Computed values

| Formula | Symmetry | Theory | n⊥c (λ = 589 nm) | c-axis refractive index at 589 nm |
|---|---|---|---|---|
| tetragonal Ca1 N4 Si2 Zn1 | #82 | r²SCAN shifted to the HSE06 gap | 2.20 | 2.16 |